Simulation summary

HSE06 hybrid DFT run on monoclinic chromium(III) oxychloride (space group P2/c) finished: magnetic moment = 0.00 μB per atom
r2SCAN meta-GGA run on monoclinic titanium orthosilicate (space group P2), -3.6% uniaxial strain along [010] finished: computed band gap = 4.14 eV